Calculated properties

Fr2ScAgCl6 (I4/mmm), S(Cl), 1-in-18 replacement
functional: r²SCAN+D3(BJ)
substitution energy: 3.02 eV

Rb2SeF4Br2 (I4/mmm), Cs(Rb), 1-in-8 replacement
functional: r2SCAN
substitution energy: 0.00 eV

Sr2Au4Ga3Al (C222), Pd substituting for Au (site 3 of 3), 1 in 12
functional: r2SCAN
substitution energy: -0.16 eV

Ga7AlSe7S (P3m1), Hg(Ga) (site 4 of 7), 1-in-21 replacement
functional: r²SCAN+D3(BJ)
lattice constant a: 3.755 Å
lattice constant c: 31.66 Å
mean distance from the doped site to its 4 nearest neighbours: 2.610 Å
change in volume per atom: -0.142 %

CaHgO2(11-20) (P63/mmc), 8.9 Å thin film
functional: HISS
remark: doubtful: it includes the strain energy of another functional's geometry
surface energy: 0.62 J/m2

Zr4NbN4 (I4/m)
functional: PBEsol
density of states within about 0.2 eV of the Fermi level: 0.343 states/eV per atom
shear modulus (Hill average): 139.6 GPa
Young's modulus (Hill average): 350.8 GPa
elastic constant C11: 461.4 GPa
elastic constant C12: 170.1 GPa
elastic constant C13: 103.9 GPa

Fe3Ni2Pd3 (Cmmm)
functional: PET-OMat-S (machine-learned potential)
shear modulus (Hill average): 71.89 GPa
Young's modulus (Hill average): 183.8 GPa
highest zone-centre vibration of the computed cell: 242.7 cm⁻¹
energy of mixing from Fe3Pd5 and Fe3Ni5 in the Cmmm structure: 25.02 meV/atom
Poisson's ratio (Hill average): 0.278
longitudinal speed of sound in a polycrystal: 4.932 km/s

SrPtNiGa2 (Cmme)
functional: r²SCAN+SOC
density of states within about 0.4 eV of the Fermi level: 0.511 states/eV per atom